HSE06 hybrid DFT gives P on Hf's site in monoclinic HfO2 [P21/c] (charge +1, P relaxed off the site) a minimum principal value of the onsite force-constant tensor Φii of the phosphorus atom of 45.2 eV/Å², an intermediate principal on-site spring constant k_mid of phosphorus of 59.2 eV/Å² and a maximum principal value of the onsite force-constant tensor Φii of the phosphorus atom of 69.4 eV/Å².